First-principles data

HSE run on Si dangling bond with N, N, O back bonds plus an extra NH₂, near the interface of Si₂N₂O and Si(001), 3.4 Å from interface 2 on the amorphous Si₂N₂O side (remark: one site in one model; the site was built around H, so may be tight; a lower structure may be missing; the passivant also bonds to other atoms; not checked against measurements) finished: EB vs. free NH₂ radical, positive if bound, constant charge 0 = 3.45 eV, Eb(NH₂) relative to the isolated NH₂ radical, Eb > 0 if bound, EF = EV of Si = 1.66 eV, E_bind (gas-phase NH₂ radical reference, >0 = bound), EF at midgap of Si = 2.22 eV, binding energy of NH₂ relative to the free radical (positive = bound), Fermi energy at the Si conduction band edge = 2.79 eV